[OFR2] Mo₂WPt₆Ni₃ in Cmmm (remark: doubtful: it includes the strain energy of another functional's geometry): enthalpy of formation = -0.2 eV atom⁻¹
[rev-vdW-DF2] Sb4SSeTe4 in Cm: enthalpy of formation = -0.2 eV atom⁻¹
[BEEF-vdW] In₃Ga₂AsSb₄ in Imm2 (remark: doubtful: it includes the strain energy of another functional's geometry): enthalpy of formation = -0.1 eV atom⁻¹
[DFT (r2SCAN)] ScAgTe₂ in P3̄m1: enthalpy of formation = -0.9 eV atom⁻¹
[PET-OMAD-S (machine-learned potential)] Ca₃PClI₂ in P4/mmm: enthalpy of formation = -1.7 eV atom⁻¹
[rVV10] SnPtS₂Se₂ in Cm: enthalpy of formation = -0.4 eV atom⁻¹
[BEEF-vdW] NdRh₂P₂ in P4/nmm (remark: doubtful: it includes the strain energy of another functional's geometry): enthalpy of formation = -1.0 eV atom⁻¹
[optPBE-vdW] CdZn₄S₂Te₃ in Cm (remark: doubtful: it includes the strain energy of another functional's geometry): enthalpy of formation = -0.6 eV atom⁻¹
[DFT (PBEsol)] Ta₂CrFe₃ in R3̄m: enthalpy of formation = -0.2 eV atom⁻¹
[MS0] Rb₂MnI₆ in Fm3̄m: enthalpy of formation = -1.1 eV atom⁻¹
[MACE-MPA-0 (machine-learned potential)] Zn3Cd3Sn5GeAs12 in P1: enthalpy of formation = -0.2 eV atom⁻¹
[PET-OMAD-S (machine-learned potential)] Ag₈Al in I4/mmm: enthalpy of formation = 0.0 eV atom⁻¹
[DFT (r2SCAN)] TiTa in Cmmm: enthalpy of formation = 0.1 eV atom⁻¹
[rVV10] BiTeSe₄ in P1̄, free-standing 2D crystal, 1 layer: enthalpy of formation = 0.1 eV atom⁻¹
[r²SCAN+D3(BJ)] WMoS₃Te in Cm, free-standing 2D crystal, 1 layer: enthalpy of formation = -0.7 eV atom⁻¹
[MACE-MPA-0 (machine-learned potential)] Ba₃Pb₂Nb₄O₁₅ in P3m1: enthalpy of formation = -2.7 eV atom⁻¹
[PET-OMat-S (machine-learned potential)] RuNi₃Cu₂ in P3m1: enthalpy of formation = 0.1 eV atom⁻¹
[DFT (PBEsol)] TaWMo3 in Cm: enthalpy of formation = -0.1 eV atom⁻¹
[optB88-vdW] YRuO4 in P21/c (remark: doubtful: it includes the strain energy of another functional's geometry): enthalpy of formation = -2.4 eV atom⁻¹
[DFT (r2SCAN)] Zr₆FeCo₅ in Cmmm: enthalpy of formation = -0.3 eV atom⁻¹
[hybrid DFT (HSE06)] Mg₃Y₄Bi in R3̄m (remark: doubtful: it includes the strain energy of another functional's geometry): enthalpy of formation = -0.3 eV atom⁻¹
[DFT (r2SCAN)] K3OBr in P4/mbm: enthalpy of formation = -1.5 eV atom⁻¹
[DFT (r2SCAN)] AgP₃O₈ in C2/m: enthalpy of formation = -1.9 eV atom⁻¹
[hybrid DFT (HSE06)] Ag₂In₂Te₃Se in C2: enthalpy of formation = -0.4 eV atom⁻¹